{"formula": "quartz (silica)", "sg": "P3_221, trigonal", "case": "pair made of a missing oxygen atom and substitutional aluminum on the silicon site (VO–AlSi), charge 0, spin 1/2, about C1 symmetry, nucleus: Al with 3 O at 1.67 to 1.69 Å, part of the defect, 3.09 Å from the atom with the most spin", "xc": "hybrid DFT (HSE06)", "remark": "this charge is never the stable one", "e²qQ/h of ²⁷Al [MHz]": 26.5, "η": 0.15, "spin density integrated over the atom's Voronoi cell [electrons]": 0.157, "local s-channel spin population (PAW-sphere projection) [electrons]": 0.007, "integrated p spin density inside the atomic PAW sphere [electrons]": 0.014, "Nd↑ − Nd↓ in the atom's PAW sphere [electrons]": 0.010}
{"formula": "the gas-phase abstraction MoCl5 + CH3 → MoCl4 + CH3Cl", "xc": "transition-state theory with Eckart tunneling on CCSD(T)//ωB97X-D3(BJ)", "remark": "not checked against measurements; overstated, as the saddle lies below the reactants; its basis overbinds saddles with such heavy atoms, so the barrier is probably too low", "common logarithm of the high-pressure limiting rate coefficient in cm³ molecule⁻¹ s⁻¹ at 100 °C": -15.3, "common logarithm of the high-pressure limiting rate coefficient in cm³ molecule⁻¹ s⁻¹ at 200 °C": -15.0, "common logarithm of the high-pressure limiting rate coefficient in cm³ molecule⁻¹ s⁻¹ at 300 °C": -14.8, "common logarithm of the high-pressure limiting rate coefficient in cm³ molecule⁻¹ s⁻¹ at 400 °C": -14.6}